First-principles data

* wurtzite GaN with 25% Sc on the cation sublattice, the Sc atoms occupying only every other basal plane, fully relaxed Ga36Sc12N48 supercell, single-domain: PBEsol (remark: not checked against measurements) piezoelectric tensor element e33 1.15 C/m², piezoelectric tensor element e31 -0.42 C/m², piezoelectric tensor element e15 -0.30 C/m², e31,f -0.88 C/m²